Nb2MoVS8 (space group Pmm2) by PBEsol+DMFT -> maximum PM-phase persistent d-shell moment 0.747 Bohr magnetons, maximum equal-time d-shell moment 1.895 Bohr magnetons
SrV4O10 (space group P-1) by PBEsol+DMFT -> maximum PM-phase persistent d-shell moment 0.900 Bohr magnetons, maximum equal-time d-shell moment 1.597 Bohr magnetons
MnNi6Zn (space group P-6m2), neutral hydrogen interstitial defect, 24-atom simulation cell by PBEsol+DMFT -> maximum PM-phase persistent d-shell moment 3.469 Bohr magnetons, maximum equal-time d-shell moment 3.644 Bohr magnetons
FeIr3 (space group Pm-3m), Mn substituting for Fe, 1 in 8 by PBEsol+DMFT -> maximum PM-phase persistent d-shell moment 1.744 Bohr magnetons, maximum equal-time d-shell moment 2.682 Bohr magnetons
Ni7SiAl8 (space group I4/mmm), near pair by PBEsol+DMFT -> maximum PM-phase persistent d-shell moment 0.036 Bohr magnetons, maximum equal-time d-shell moment 0.932 Bohr magnetons
MnSb2S4 (space group P-1), substitutional chlorine on the sulfur site (site 2 of 4), site fraction 1/16 by PBEsol+DMFT (remark: not the ground state) -> maximum PM-phase persistent d-shell moment 4.793 Bohr magnetons, maximum equal-time d-shell moment 4.816 Bohr magnetons
Y3Ir2NiAl3 (space group P31m) by PBEsol+DMFT -> maximum PM-phase persistent d-shell moment 0.000 Bohr magnetons, maximum equal-time d-shell moment 0.998 Bohr magnetons
Ba2CuO3 (space group C2/m) by PBEsol+DMFT -> maximum PM-phase persistent d-shell moment 0.052 Bohr magnetons, maximum equal-time d-shell moment 0.682 Bohr magnetons, quasiparticle mass enhancement 1.181
FePt2Ni (space group P4/mmm), substitutional cadmium on the nickel site, x_Cd = 25% by PBEsol+DMFT -> maximum PM-phase persistent d-shell moment 2.844 Bohr magnetons, maximum equal-time d-shell moment 2.994 Bohr magnetons
CrSCl (space group Pmmn) by PBEsol+DMFT -> maximum PM-phase persistent d-shell moment 3.126 Bohr magnetons, maximum equal-time d-shell moment 3.323 Bohr magnetons
(100) Cr4Fe surface (space group C2/m), 11.5 Å slab by PBEsol+DMFT -> maximum PM-phase persistent d-shell moment 1.177 Bohr magnetons, maximum equal-time d-shell moment 2.425 Bohr magnetons, quasiparticle mass enhancement 2.094
Ni5Ge (space group Cmmm), (100) surface, 3.5 Å film by PBEsol+DMFT -> maximum PM-phase persistent d-shell moment 0.384 Bohr magnetons, maximum equal-time d-shell moment 1.023 Bohr magnetons, quasiparticle mass enhancement 2.470
CoCuIn (space group Cmcm), substitutional zinc on the indium site, site fraction 1/8 by PBEsol+DMFT -> maximum PM-phase persistent d-shell moment 0.842 Bohr magnetons, maximum equal-time d-shell moment 1.577 Bohr magnetons
Co6Al5Ge (space group Cmmm) by PBEsol+DMFT -> maximum PM-phase persistent d-shell moment 0.242 Bohr magnetons, maximum equal-time d-shell moment 1.332 Bohr magnetons, quasiparticle mass enhancement 1.515
MnCu3N (space group Pm-3m) by PBEsol+DMFT -> maximum PM-phase persistent d-shell moment 3.799 Bohr magnetons, maximum equal-time d-shell moment 3.843 Bohr magnetons
(10-10) TlCoCl3 surface (space group P6_3/mmc), 5.9 Å slab by PBEsol+DMFT -> maximum PM-phase persistent d-shell moment 2.872 Bohr magnetons, maximum equal-time d-shell moment 2.895 Bohr magnetons
Hf3V2Se9Te (space group P3m1) by PBEsol+DMFT -> maximum PM-phase persistent d-shell moment 1.174 Bohr magnetons, maximum equal-time d-shell moment 2.116 Bohr magnetons
Fe2RuNi2Cu (space group C2) by PBEsol+DMFT -> maximum PM-phase persistent d-shell moment 2.092 Bohr magnetons, maximum equal-time d-shell moment 2.502 Bohr magnetons
Heusler Co2MnGa (space group Fm-3m), substitutional aluminum on the cobalt site, site fraction 1/16 by PBEsol+DMFT -> maximum PM-phase persistent d-shell moment 3.265 Bohr magnetons, maximum equal-time d-shell moment 3.482 Bohr magnetons
Ta2CrS5Se (space group Cm), substitutional phosphorus on the selenium site, site fraction 1/4 by PBEsol+DMFT -> maximum PM-phase persistent d-shell moment 2.199 Bohr magnetons, maximum equal-time d-shell moment 2.733 Bohr magnetons
MnAl3 (space group I4/mmm), substitutional zinc on the aluminum site (site 1 of 2), site fraction 1/27 by PBEsol+DMFT -> maximum PM-phase persistent d-shell moment 1.698 Bohr magnetons, maximum equal-time d-shell moment 2.397 Bohr magnetons
Zn2TiO4 (space group P4322), Ga substituting for Zn (4-fold site), 1 in 8 by PBEsol+DMFT -> maximum PM-phase persistent d-shell moment 0.031 Bohr magnetons, maximum equal-time d-shell moment 1.086 Bohr magnetons
TaCo4Cu (space group F-43m), neutral antisite copper on the cobalt sublattice, 24-atom simulation cell by PBEsol+DMFT -> maximum PM-phase persistent d-shell moment 0.415 Bohr magnetons, maximum equal-time d-shell moment 1.490 Bohr magnetons
Y2FeIrGa4 (space group Amm2), neutral antisite iridium on the yttrium sublattice (next to 2 Fe, 10 Ga, 3 Ir and 2 Y), 32-atom simulation cell by PBEsol+DMFT (remark: not the ground state) -> maximum PM-phase persistent d-shell moment 1.727 Bohr magnetons, maximum equal-time d-shell moment 2.269 Bohr magnetons
Ni2V2O7 (space group C2/m), substitutional sulfur on the oxygen site (2-fold site), site fraction 1/21 by PBEsol+DMFT -> maximum PM-phase persistent d-shell moment 1.871 Bohr magnetons, maximum equal-time d-shell moment 1.913 Bohr magnetons
Ag4CuNiAl2Te8 (space group C2) by PBEsol+DMFT -> maximum PM-phase persistent d-shell moment 0.283 Bohr magnetons, maximum equal-time d-shell moment 1.044 Bohr magnetons, quasiparticle mass enhancement 1.159
CrAu4 (space group I4/m) by PBEsol+DMFT -> maximum PM-phase persistent d-shell moment 4.419 Bohr magnetons, maximum equal-time d-shell moment 4.491 Bohr magnetons
Pd (space group Fm-3m) by PBEsol+DMFT -> maximum PM-phase persistent d-shell moment 0.134 Bohr magnetons, maximum equal-time d-shell moment 0.735 Bohr magnetons, quasiparticle mass enhancement 1.293
ScCu2O4 (space group I4_1/a), neutral missing scandium atom, 28-atom simulation cell by PBEsol+DMFT -> maximum PM-phase persistent d-shell moment 0.125 Bohr magnetons, maximum equal-time d-shell moment 0.838 Bohr magnetons
(010) MnRhP surface (space group Pnma), 5.4 Å slab by PBEsol+DMFT -> maximum PM-phase persistent d-shell moment 3.591 Bohr magnetons, maximum equal-time d-shell moment 3.726 Bohr magnetons
chalcostibite CuSbS2 (space group Pnma), substitutional chromium on the copper site, site fraction 1/8 by PBEsol+DMFT -> maximum PM-phase persistent d-shell moment 4.588 Bohr magnetons, maximum equal-time d-shell moment 4.636 Bohr magnetons
Nb2MoAl9 (space group C2/m), substitutional gallium on the aluminum site (site 5 of 5), site fraction 1/27 by PBEsol+DMFT (remark: doubtful: the cells may differ in a second way, such as a distortion that only some of them made, so their differences needn't come from the stated change) -> maximum PM-phase persistent d-shell moment 0.169 Bohr magnetons, maximum equal-time d-shell moment 1.720 Bohr magnetons